DFT results

Within B2GP-PLYP-D3(BJ)//ωB97X-D3(BJ), ion-pair production in the gas phase (e + WCl3Br2 → WCl2Br2⁺ + Cl⁻ + e) (remark: not checked against measurements) is found to have a thermodynamic energy threshold E_thr at 0 K of 7.11 eV.
Within r2SCAN-D4//ωB97X-D3(BJ), the appearance of O⁺ from gaseous RuOI2 under electron impact (co-products: RuI2 + 2 e⁻) (remark: not checked against measurements; a ground state's spin is unsure) is found to have a thermodynamic energy threshold E_thr at 0 K of 18.45 eV.